Relaxed structures from a DFT study of interstitial Ag at the perfect screw dislocation in CdTe (F-43m)

They can include metastable forms and reference structures, such as a clean host or a free molecule. Learned potentials proposed many of the starting structures, and made any amorphous part.

The defect in the dipole's cell (AgCd288Te288, charge +1), relaxed in r2SCAN:
577
Lattice="24.4714 -22.6404 2.3182 23.7863 22.6404 -2.3204 0 0 18.5481" pbc="T T T"
Cd 33.032 11.85 -0.915
Cd 30.332 8.072 -0.792
Cd 16.935 11.736 -0.837
Te 16.932 14.574 -0.775
Te 27.668 7.11 -0.66
Cd 22.293 7.984 -0.654
Te 22.302 10.821 -0.661
Te 30.353 10.904 -0.728
Cd 24.97 11.789 -0.627
Te 24.964 14.623 -0.48
Cd 19.602 15.515 -0.535
Cd 27.633 15.592 -0.529
Te 19.543 18.342 -0.228
Te 27.576 18.421 -0.245
Cd 22.204 19.32 -0.167
Te 2.277 -0.472 0.222
Cd 30.585 -3.234 0.334
Cd 45.151 0.422 0.321
Cd 4.935 0.508 0.276
Cd 14.46 -3.304 0.485
Te 42.484 -0.564 0.451
Te 10.299 -0.441 0.505
Te 4.896 3.334 0.545
Te 36.06 -4.124 0.633
Cd 7.561 4.288 0.748
Cd 37.077 0.349 0.83
Cd 39.861 4.225 0.779
Te 7.562 7.123 0.804
Cd 36.052 -6.979 0.925
Te 37.094 3.239 1.004
Te 39.727 7.044 0.965
Cd 10.248 8.022 1.081
Cd 12.915 11.808 1.14
Cd 34.377 8.05 1.219
Te 12.942 3.247 1.291
Te 15.604 7.025 1.344
Cd 11.919 -6.962 1.4
Cd 12.92 0.412 1.399
Te 34.37 10.881 1.381
Cd 15.624 4.183 1.533
Te 31.695 7.142 1.515
Cd 18.28 7.96 1.548
Te 18.282 10.798 1.491
Te 9.248 -7.953 1.601
Ag 34.393 2.248 1.636
Cd 31.646 4.326 1.598
Cd 28.994 11.833 1.604
Te 11.936 -4.129 1.722
Te 34.396 -0.575 1.674
Te 20.984 3.255 1.735
Te 23.647 7.061 1.672
Cd 26.31 8.035 1.661
Te 26.324 10.868 1.686
Cd 20.954 11.748 1.655
Cd 38.607 -3.317 1.839
Te 29.012 3.332 1.764
Cd 23.647 4.227 1.798
Te 20.948 14.583 1.78
Te 28.992 14.666 1.772
Cd 23.614 15.552 1.85
Te 18.353 -0.561 1.86
Cd 6.454 -3.237 1.971
Cd 21.01 0.423 1.988
Cd 29.038 0.505 2.025
Te 26.392 -0.475 2.084
Te 23.553 18.38 2.134
Cd 26.216 19.357 2.098
Te 23.892 -4.261 2.5
Cd 18.529 -3.345 2.527
Cd 26.55 -3.288 2.537
Te 46.516 -0.511 2.61
Te 6.281 -0.448 2.578
Cd 0.923 0.468 2.561
Te 31.938 -4.192 2.714
Cd 24.001 -18.416 2.828
Cd 23.953 -7.09 2.786
Te 15.875 -4.296 2.81
Cd 41.079 0.348 2.81
Cd 8.927 0.532 2.828
Te 21.328 -19.386 2.894
Te 26.665 -11.778 2.948
Te 21.287 -8.056 2.856
Te 29.328 -7.982 2.866
Cd 34.639 -3.444 2.937
Te 23.991 -15.581 2.959
Cd 26.663 -14.616 2.971
Cd 21.3 -10.889 2.978
Cd 29.338 -10.823 3.032
Cd 32.002 -7.046 3.013
Cd 18.633 -14.669 3.082
Te 18.624 -11.836 3.143
Cd 15.924 -7.115 3.104
Te 38.416 -0.648 3.078
Te 41.089 3.199 3.082
Te 8.917 3.355 3.077
Te 34.712 -11.774 3.253
Te 37.386 -7.986 3.287
Cd 38.408 8.016 3.321
Cd 35.745 4.279 3.432
Te 11.588 7.057 3.425
Cd 13.26 -10.808 3.497
Te 35.717 7.089 3.521
Te 14.254 10.835 3.486
Cd 11.591 4.214 3.575
Cd 14.265 7.993 3.639
Te 13.255 -7.972 3.675
Cd 33.031 11.848 3.725
Te 14.309 -0.657 3.847
Cd 30.328 8.077 3.841
Cd 16.935 11.735 3.799
Cd 40.053 -7.127 3.854
Cd 7.883 -7.026 3.947
Te 16.956 3.21 3.88
Te 33.02 3.358 3.933
Te 19.624 7.018 3.881
Te 30.351 10.907 3.91
Te 16.935 14.572 3.858
Cd 19.623 4.179 4.035
Te 27.666 7.11 3.978
Cd 22.292 7.983 3.985
Te 22.302 10.82 3.976
Cd 24.97 11.789 4.012
Te 40.014 -4.296 4.147
Cd 16.953 0.362 4.131
Cd 33.053 0.459 4.082
Te 25.001 3.297 4.129
Cd 27.654 4.281 4.073
Cd 19.603 15.517 4.101
Cd 27.632 15.592 4.109
Cd 10.464 -3.179 4.171
Te 24.964 14.623 4.158
Te 7.819 -4.189 4.252
Te 22.382 -0.51 4.336
Te 30.4 -0.459 4.35
Cd 42.676 -3.347 4.425
Cd 25.038 0.467 4.385
Te 19.545 18.343 4.412
Te 27.576 18.421 4.392
Cd 22.205 19.321 4.471
Cd 22.537 -3.32 4.799
Te 19.881 -4.296 4.86
Te 27.911 -4.225 4.882
Te 2.276 -0.472 4.858
Cd 4.934 0.507 4.913
Cd 30.567 -3.25 5.001
Cd 45.148 0.422 4.955
Te 25.352 -19.344 5.135
Te 25.303 -8.021 5.116
Cd 14.459 -3.305 5.122
Te 42.481 -0.561 5.082
Te 10.299 -0.441 5.142
Cd 19.98 -18.461 5.234
Cd 28.019 -18.374 5.185
Cd 19.941 -7.119 5.171
Cd 27.97 -7.059 5.168
Te 4.895 3.334 5.181
Te 28.013 -15.539 5.291
Cd 22.641 -14.659 5.283
Te 22.643 -11.822 5.295
Cd 25.314 -10.857 5.262
Te 36.099 -4.196 5.327
Te 19.966 -15.623 5.386
Cd 30.686 -14.587 5.429
Te 30.689 -11.747 5.365
Te 17.273 -8.062 5.415
Te 33.368 -7.972 5.358
Cd 39.765 4.199 5.424
Cd 7.561 4.286 5.385
Te 7.561 7.12 5.442
Cd 17.282 -10.893 5.474
Cd 33.371 -10.819 5.549
Cd 37.057 0.395 5.534
Cd 36.053 -7.045 5.586
Te 39.736 7.033 5.61
Te 37.083 3.236 5.663
Cd 10.246 8.018 5.719
Te 14.596 -11.791 5.789
Cd 12.916 11.792 5.785
Te 12.942 3.247 5.929
Cd 34.382 8.043 5.883
Cd 11.919 -6.963 6.037
Cd 12.92 0.411 6.036
Te 15.603 7.025 5.982
Te 34.369 10.877 6.02
Te 31.692 7.137 6.145
Te 18.282 10.798 6.127
Te 9.247 -7.955 6.239
Cd 15.624 4.183 6.171
Cd 18.28 7.959 6.186
Cd 28.993 11.833 6.244
Cd 31.605 4.333 6.342
Te 23.648 7.061 6.31
Cd 26.312 8.032 6.304
Te 26.324 10.866 6.324
Cd 20.953 11.748 6.293
Te 11.935 -4.13 6.359
Te 34.434 -0.466 6.406
Te 20.984 3.255 6.372
Te 28.988 3.317 6.4
Cd 23.647 4.227 6.438
Te 20.948 14.583 6.417
Te 28.992 14.666 6.41
Cd 38.658 -3.305 6.49
Te 18.353 -0.562 6.497
Cd 23.613 15.553 6.487
Cd 6.453 -3.237 6.608
Cd 21.01 0.422 6.625
Te 26.4 -0.478 6.721
Cd 29.056 0.486 6.667
Cd 26.217 19.358 6.736
Te 23.554 18.38 6.772
Te 23.888 -4.263 7.137
Cd 18.529 -3.346 7.164
Cd 26.547 -3.29 7.176
Te 46.516 -0.509 7.245
Te 6.281 -0.448 7.215
Cd 0.922 0.468 7.197
Te 31.945 -4.198 7.347
Cd 23.951 -7.091 7.424
Te 15.875 -4.296 7.447
Te 21.333 -19.387 7.533
Cd 24.004 -18.416 7.465
Te 21.286 -8.057 7.493
Te 29.332 -7.981 7.504
Cd 34.585 -3.198 7.465
Cd 41.097 0.365 7.451
Cd 8.927 0.532 7.465
Te 23.992 -15.581 7.595
Cd 26.663 -14.616 7.608
Te 26.665 -11.778 7.586
Cd 21.298 -10.89 7.616
Cd 18.633 -14.672 7.721
Cd 29.338 -10.821 7.67
Cd 15.924 -7.116 7.742
Cd 32.009 -7.045 7.652
Te 38.446 -0.654 7.727
Te 41.093 3.212 7.706
Te 8.916 3.354 7.715
Te 18.624 -11.839 7.781
Te 34.71 -11.778 7.891
Te 37.394 -8.006 7.944
Cd 35.735 4.23 8.011
Cd 38.4 8.013 7.954
Cd 13.258 -10.81 8.137
Te 11.588 7.056 8.063
Te 14.257 10.83 8.131
Cd 11.591 4.213 8.213
Te 35.722 7.064 8.166
Te 13.254 -7.973 8.312
Cd 14.265 7.988 8.28
Cd 16.938 11.729 8.438
Cd 33.032 11.849 8.364
Cd 40.062 -7.138 8.492
Te 14.309 -0.656 8.484
Te 16.956 3.21 8.517
Te 33.068 3.339 8.527
Te 19.625 7.019 8.518
Cd 30.337 8.072 8.486
Te 30.352 10.903 8.546
Te 16.938 14.566 8.5
Cd 7.883 -7.026 8.584
Te 27.673 7.102 8.614
Cd 22.293 7.983 8.623
Te 22.302 10.82 8.613
Cd 24.97 11.789 8.649
Cd 33.049 0.507 8.724
Cd 19.623 4.179 8.673
Cd 27.656 4.27 8.728
Cd 19.604 15.515 8.74
Cd 27.632 15.593 8.747
Te 40.024 -4.313 8.8
Cd 10.464 -3.18 8.808
Cd 16.953 0.362 8.768
Te 25 3.295 8.769
Te 24.964 14.623 8.795
Te 7.819 -4.188 8.889
Te 22.384 -0.511 8.972
Te 30.407 -0.458 8.999
Cd 25.041 0.465 9.019
Te 27.576 18.422 9.03
Cd 42.677 -3.348 9.068
Te 19.55 18.341 9.052
Cd 22.208 19.322 9.11
Cd 22.536 -3.32 9.438
Te 19.88 -4.296 9.498
Te 27.913 -4.224 9.518
Te 2.277 -0.471 9.495
Cd 30.572 -3.25 9.627
Cd 45.153 0.424 9.593
Cd 4.934 0.509 9.55
Te 42.489 -0.561 9.722
Te 25.354 -19.343 9.772
Cd 28.021 -18.373 9.822
Te 25.303 -8.02 9.753
Cd 19.94 -7.12 9.809
Cd 27.971 -7.057 9.804
Cd 14.46 -3.305 9.759
Te 10.298 -0.441 9.78
Te 4.896 3.335 9.819
Cd 19.98 -18.457 9.87
Te 28.014 -15.538 9.928
Cd 22.644 -14.657 9.921
Te 22.644 -11.82 9.932
Cd 25.315 -10.856 9.899
Te 36.072 -4.147 9.888
Te 19.971 -15.619 10.025
Te 30.693 -11.744 10.002
Te 33.375 -7.966 9.996
Cd 7.561 4.288 10.022
Cd 30.687 -14.583 10.066
Cd 17.28 -10.895 10.11
Te 17.273 -8.063 10.052
Cd 39.764 4.192 10.05
Te 7.562 7.123 10.079
Cd 33.374 -10.812 10.186
Cd 36.046 -6.989 10.206
Cd 37.049 0.408 10.178
Te 39.737 7.03 10.242
Te 37.08 3.245 10.288
Te 14.596 -11.792 10.427
Cd 10.247 8.023 10.356
Cd 12.913 11.811 10.417
Cd 34.373 8.04 10.506
Te 12.942 3.247 10.566
Te 15.604 7.024 10.623
Cd 11.919 -6.963 10.674
Cd 12.92 0.411 10.674
Te 34.37 10.876 10.656
Cd 15.624 4.182 10.809
Cd 31.688 4.29 10.847
Te 31.694 7.121 10.784
Cd 18.281 7.958 10.824
Te 18.283 10.796 10.768
Te 9.247 -7.954 10.876
Te 23.651 7.061 10.946
Cd 26.318 8.029 10.936
Cd 20.954 11.747 10.931
Cd 28.994 11.832 10.879
Te 11.936 -4.13 10.996
Te 34.427 -0.46 11.047
Te 20.985 3.255 11.01
Te 29.027 3.334 11.039
Te 26.326 10.864 10.96
Te 28.992 14.665 11.046
Cd 38.598 -3.32 11.112
Te 18.353 -0.562 11.134
Cd 23.648 4.227 11.077
Te 20.948 14.582 11.055
Cd 23.613 15.553 11.125
Cd 6.453 -3.236 11.245
Cd 21.01 0.423 11.26
Cd 29.05 0.507 11.296
Te 26.4 -0.475 11.358
Te 23.554 18.38 11.411
Cd 26.217 19.358 11.374
Te 23.891 -4.261 11.774
Cd 18.529 -3.345 11.802
Cd 26.55 -3.287 11.811
Cd 0.925 0.469 11.835
Te 46.52 -0.509 11.883
Te 6.281 -0.447 11.852
Te 31.949 -4.196 11.979
Cd 24.005 -18.414 12.102
Te 21.287 -8.055 12.13
Te 29.333 -7.98 12.139
Cd 23.952 -7.089 12.06
Te 15.875 -4.296 12.084
Cd 34.595 -3.197 12.069
Cd 41.096 0.366 12.084
Cd 8.927 0.533 12.102
Te 21.335 -19.385 12.167
Te 23.995 -15.58 12.233
Cd 26.666 -14.615 12.245
Te 26.667 -11.777 12.223
Cd 21.299 -10.889 12.253
Cd 29.339 -10.82 12.306
Cd 32.009 -7.041 12.286
Te 41.096 3.213 12.338
Cd 18.631 -14.672 12.357
Te 18.625 -11.838 12.417
Cd 15.924 -7.115 12.378
Te 38.447 -0.657 12.36
Te 8.917 3.356 12.352
Te 34.711 -11.774 12.528
Te 37.385 -7.985 12.565
Cd 35.733 4.234 12.631
Cd 38.402 8.014 12.579
Te 11.588 7.059 12.699
Cd 13.257 -10.809 12.773
Cd 11.591 4.216 12.85
Te 35.724 7.068 12.794
Te 14.253 10.84 12.763
Te 13.255 -7.973 12.949
Cd 14.264 7.997 12.915
Cd 33.033 11.849 12.997
Cd 40.056 -7.133 13.125
Te 14.309 -0.656 13.121
Te 33.063 3.346 13.143
Cd 30.342 8.072 13.111
Cd 16.935 11.735 13.074
Te 16.933 14.571 13.135
Cd 7.883 -7.025 13.221
Te 16.957 3.209 13.155
Te 19.626 7.018 13.156
Te 30.354 10.904 13.181
Cd 19.624 4.179 13.31
Te 27.676 7.105 13.252
Cd 22.294 7.983 13.258
Te 22.303 10.82 13.251
Cd 24.971 11.789 13.284
Te 40.015 -4.307 13.415
Cd 10.464 -3.179 13.445
Cd 16.953 0.362 13.405
Cd 33.047 0.517 13.351
Te 25.01 3.299 13.404
Cd 27.669 4.272 13.35
Te 24.965 14.623 13.432
Cd 19.601 15.515 13.376
Cd 27.633 15.592 13.383
Te 7.819 -4.188 13.526
Te 22.381 -0.51 13.608
Te 30.405 -0.453 13.629
Cd 42.67 -3.349 13.7
Cd 25.037 0.468 13.651
Te 19.542 18.342 13.687
Te 27.577 18.421 13.667
Cd 22.202 19.321 13.747
Te 19.883 -4.295 14.135
Cd 22.54 -3.319 14.075
Te 2.277 -0.471 14.134
Te 27.915 -4.222 14.155
Cd 45.155 0.424 14.23
Cd 4.935 0.509 14.188
Cd 30.574 -3.244 14.252
Te 25.354 -19.342 14.41
Te 25.305 -8.018 14.39
Cd 19.942 -7.119 14.445
Cd 27.973 -7.056 14.439
Cd 14.46 -3.305 14.396
Te 42.49 -0.561 14.355
Te 10.299 -0.44 14.416
Cd 19.982 -18.456 14.503
Cd 28.021 -18.372 14.459
Cd 25.316 -10.854 14.535
Te 36.064 -4.142 14.527
Te 4.896 3.336 14.457
Te 28.015 -15.537 14.566
Cd 22.646 -14.655 14.557
Te 22.646 -11.818 14.569
Te 30.693 -11.743 14.639
Te 33.374 -7.964 14.632
Te 19.972 -15.619 14.66
Cd 30.687 -14.582 14.703
Cd 17.281 -10.893 14.746
Te 17.274 -8.062 14.689
Cd 39.768 4.202 14.673
Cd 7.561 4.289 14.659
Te 7.563 7.124 14.716
Cd 33.374 -10.81 14.822
Cd 36.044 -6.984 14.837
Cd 37.062 0.41 14.783
Te 37.086 3.246 14.907
Te 39.739 7.036 14.874
Cd 10.247 8.025 14.993
Te 14.597 -11.791 15.062
Cd 34.388 8.046 15.132
Cd 12.912 11.815 15.053
Te 12.942 3.248 15.202
Cd 11.919 -6.962 15.31
Cd 12.92 0.412 15.31
Te 15.604 7.026 15.256
Te 34.372 10.88 15.292
Cd 15.624 4.184 15.445
Cd 31.643 4.33 15.395
Te 31.7 7.146 15.426
Te 18.282 10.799 15.403
Te 9.248 -7.954 15.512
Cd 18.28 7.961 15.46
Cd 28.996 11.831 15.514
Te 11.936 -4.129 15.633
Te 20.987 3.256 15.646
Te 23.65 7.062 15.583
Cd 26.315 8.033 15.567
Te 26.326 10.867 15.597
Cd 20.954 11.748 15.566
Cd 38.6 -3.343 15.736
Te 34.434 -0.453 15.67
Te 29.021 3.332 15.679
Cd 23.651 4.227 15.71
Te 20.947 14.583 15.691
Te 28.993 14.664 15.683
Te 18.353 -0.561 15.771
Cd 23.613 15.552 15.761
Cd 6.454 -3.236 15.882
Cd 21.011 0.424 15.898
Cd 29.039 0.501 15.917
Te 26.392 -0.475 15.993
Te 23.553 18.379 16.045
Cd 26.216 19.357 16.01
Te 23.895 -4.26 16.412
Cd 18.53 -3.345 16.438
Cd 26.555 -3.288 16.449
Te 46.517 -0.509 16.522
Te 6.281 -0.447 16.489
Cd 0.923 0.468 16.473
Te 31.946 -4.195 16.611
Cd 24.005 -18.414 16.739
Cd 23.954 -7.088 16.697
Te 15.876 -4.295 16.721
Cd 34.583 -3.188 16.704
Cd 41.105 0.356 16.721
Cd 8.927 0.533 16.739
Te 21.334 -19.385 16.804
Te 21.288 -8.054 16.767
Te 29.334 -7.978 16.776
Te 23.994 -15.579 16.87
Cd 26.665 -14.614 16.882
Te 26.667 -11.776 16.86
Cd 21.301 -10.888 16.889
Cd 29.339 -10.818 16.943
Cd 32.011 -7.042 16.924
Cd 18.636 -14.669 16.991
Cd 15.925 -7.114 17.015
Te 38.45 -0.663 16.97
Te 41.089 3.209 16.966
Te 8.917 3.356 16.988
Te 18.626 -11.836 17.053
Te 34.71 -11.771 17.165
Te 37.384 -7.979 17.199
Cd 35.763 4.251 17.24
Cd 38.404 8.02 17.206
Te 11.589 7.058 17.335
Cd 13.259 -10.807 17.407
Te 35.725 7.077 17.431
Te 14.255 10.838 17.396
Cd 11.591 4.215 17.487
Te 13.255 -7.971 17.586
Cd 14.265 7.995 17.55
Cd 40.056 -7.13 17.764
Te 14.309 -0.656 17.758
Te 16.956 3.21 17.79
Te 33.048 3.401 17.775
Te 19.625 7.019 17.792
Cd 7.883 -7.025 17.857
Cd 32.998 0.536 17.903
Cd 19.623 4.179 17.945
Cd 16.953 0.362 18.042
Te 25.008 3.299 18.04
Cd 27.663 4.281 17.99
Te 40.003 -4.303 18.059
Cd 10.465 -3.179 18.082
Te 7.819 -4.188 18.163
Te 22.382 -0.509 18.246
Cd 42.663 -3.352 18.335
Te 30.385 -0.441 18.263
Cd 25.037 0.47 18.291
Cd 22.539 -3.319 18.71
Te 19.882 -4.295 18.772
Te 27.925 -4.217 18.795
Te 25.353 -19.343 19.047
Te 25.306 -8.016 19.026
Cd 19.982 -18.457 19.139
Cd 28.02 -18.372 19.096
Cd 19.942 -7.118 19.082
Cd 27.974 -7.052 19.075
Te 28.015 -15.537 19.203
Cd 22.644 -14.656 19.194
Te 22.645 -11.819 19.206
Cd 25.316 -10.853 19.172
Te 19.969 -15.62 19.298
Cd 30.688 -14.581 19.34
Te 30.694 -11.741 19.276
Te 17.275 -8.061 19.325
Te 33.378 -7.957 19.271
Cd 17.284 -10.892 19.382
Cd 33.375 -10.806 19.461
Te 14.599 -11.788 19.698
